Computed values

With rMS-RPBEl, we obtain for HfNi6Si4 (space group P-6m2, hexagonal) (remark: doubtful: the average over energy may be far from the value at the Fermi level itself, and can even change the other way) a density of states within about 0.4 eV of the Fermi level of 0.468 states/eV per atom.
Calculations on In6Sn7 (space group R-3m, rhombohedral) with DFT (r2SCAN) yield a density of states within about 0.4 eV of the Fermi level of 0.470 states/eV per atom.
With DFT (PBEsol), we obtain for Ba2Au (space group P-3m1) a density of states within about 0.4 eV of the Fermi level of 0.797 states/eV per atom.
Calculations on neutral v_Zr (site 2 of 3) in HfZr3STe7 (space group P3m1, trigonal) (48-atom simulation cell) with HISS yield a density of states within about 0.4 eV of the Fermi level of 0.197 states/eV per atom.
Calculations on CoIn5 (space group I4/mcm) with DFT (PBEsol) yield a density of states within about 0.4 eV of the Fermi level of 0.525 states/eV per atom.
Calculations on neutral v_Se (site 3 of 4) in NaTi5Se8 (space group C2/m, monoclinic) (28-atom simulation cell) with MS0 yield a density of states within about 0.4 eV of the Fermi level of 0.639 states/eV per atom.
Calculations on La12Y3Sc (space group P4/mmm, tetragonal) with DFT (PBEsol) yield a density of states within about 0.4 eV of the Fermi level of 1.462 states/eV per atom.
With HSE12s, we obtain for Sn_Bi in Y2Ge2Bi (space group P4/mbm, tetragonal) (sublattice concentration 1/6) a density of states within about 0.4 eV of the Fermi level of 0.424 states/eV per atom.